We ran GW (G0W0 from r2SCAN) on CdGa2Se2Te2 [C2] and found that its computed widest gap near the Fermi level is 2.037 eV and its computed gap between filled and empty levels is 2.037 eV. When a (1 0 0)-oriented surface of BaIrNiAs2 [I-4m2] (4.0 Å film) is calculated with PBEsol, the work function is 4.3 eV.